Computed values

F at a subsurface interstitial site of Si-terminated tetragonal MoSi2(112), F coverage 9.7 atoms/nm² (8 per cell), most weakly bound atom at its most stable subsurface site within 2.15 Å of the surface, the rest staying adsorbed by BEEF-vdW on rescaled rev-vdW-DF2 geometries (remark: the same calculation in rev-vdW-DF2 missed its lab check on pure metals) -> energy relative to adsorbed F 5.36 eV